1. oxidative addition reaction MoBr4 + HI → MoHBr4I in the gas phase: ωB97X-D3(BJ) (remark: a species has a lower, rearranged form) I···H distance for the cleaved bond in the product 2.47 Å, I–H Mayer bond order in the product (broken bond) 0.00, Mo-I distance in the product (new bond) 2.53 Å, product Mayer bond order for the newly created Mo–I bond 1.42, Mo-H distance in the product (new bond) 1.61 Å, product Mayer bond order for the newly created Mo–H bond 0.80